Calculated properties

r²SCAN+rVV10 predicts that Ca2YRh (space group Amm2) has a unscreened plasma energy of free electrons of 3.09 eV, a least unscreened plasma energy over polarisations of 2.63 eV, a lowest plasmon of 9.99 eV, a plasmonic quality −ε1/ε2 at 633 nm of 0.35, a sunlight absorbed by an opaque piece of 41 % and a daylight through a 10 nm film of 40 %.